Calculated properties

According to DFT-PBEsol, a (1 1 0)-oriented tetragonal MgHg₂ surface in I4/mmm, no. 139 (film 5.5 angstroms in thickness) has a work function of 3.36 eV.